Computed values

With r²SCAN-D4//ωB97X-D3(BJ), we obtain for the capture of a free electron by vapor-phase Ru(NH2)2 with dissociation to Ru(NH2)⁻ + NH2 (remark: not checked against measurements; a ground state's spin is unsure) a thermodynamic energy threshold E_thr at 0 K of 2.37 eV.